DFT results

free-standing (201) slab of antipolar orthorhombic (Pbca) Hf0.5Zr0.5O2 with 7 cation layers, indexed with a = 10.0 Å, b = 5.2 Å, c = 5.1 Å, alternating Hf/Zr layers, no adsorbates by r2SCAN+rVV10 (remark: not checked against measurements) => tensile surface stress along the 5.24 Å in-plane lattice vector (compression negative) -1.13 N/m, τ⊥ (surface stress normal to the 5.24 Å cell edge, tension positive) 7.66 N/m, magnitude of the surface stress fxy (x along the 5.24 Å cell edge) 0.46 N/m